monoclinic HfO2 (P21/c), Ca on Hf's site next to N on O's site, charge +1, spin 1, on the O site with 3 Hf at a mean 2.08 Å, about C1 symmetry, nucleus: Ca with 6 O at 2.14 to 2.43 Å and 1 N at 2.37 Å, part of the defect, 2.37 Å from the atom with the most spin by HSE -> ⁴³Ca quadrupolar coupling constant C_Q -2.90 MHz, nuclear quadrupole coupling asymmetry η 0.29, N↑ − N↓ in the atom's Voronoi cell 0.021 electrons, net p-electron spin within the atom's projector augmented-wave sphere 0.002 electrons, N_d↑ − N_d↓ in the atom's PAW sphere 0.012 electrons
α-Al2O3, pair made of a calcium atom occupying an aluminum lattice site and a carbon atom occupying an aluminum lattice site, charge +1, spin 1/2, about C1 symmetry, nucleus: Ca with 6 O at 2.08 to 2.34 Å, part of the defect, 2.08 Å from the atom with the most spin by PBEsol on HSE06 geometries (remark: a lower, rearranged state exists) -> ⁴³Ca quadrupolar coupling constant C_Q -4.85 MHz, N↑ − N↓ in the atom's Voronoi cell 0.015 electrons
GaN, pair made of a sulfur atom occupying a nitrogen lattice site and a calcium atom occupying a gallium lattice site, charge +1, spin 1/2, about Cs symmetry, nucleus: Ca with 4 N at 2.18 to 2.53 Å and 1 S at 2.53 Å, part of the defect, 2.22 Å from the atom with the most spin by PBEsol on HSE06 geometries -> ⁴³Ca quadrupolar coupling constant C_Q 2.97 MHz, N↑ − N↓ in the atom's Voronoi cell 0.033 electrons